Computed values

When N on O's site next to N on O's site in cubic Sc2O3 [Ia-3] (charge +1, C2 symmetry) is calculated with HSE06 at r2SCAN's lattice, the bond length N-N (at the defect) is 1.362 Å.

When the nitrogen-nitrogen pair (N$_{\mathrm{O}}$–N$_{\mathrm{O}}$) in β-gallium oxide (charge +2, at a 3-fold site of O, Ci symmetry) is calculated with PBEsol at r2SCAN's lattice, the bond length N-N (at the defect) is 1.243 Å.

We ran HSE06 at r2SCAN's lattice on the nitrogen-nitrogen pair (N$_{\mathrm{O}}$–N$_{\mathrm{O}}$) in cubic yttrium oxide [Ia$\bar{3}$] (charge +2, C2 symmetry) and found that its bond length N-N (at the defect) is 1.267 Å.

We ran PBEsol at r2SCAN's lattice on the nitrogen-gallium pair (N$_{\mathrm{i}}$–Ga$_{\mathrm{Al}}$) in wurtzite aluminum nitride [P6$_{3}$mc] (charge +1, Cs symmetry) and found that its bond length N-N (at the defect) is 1.273 Å.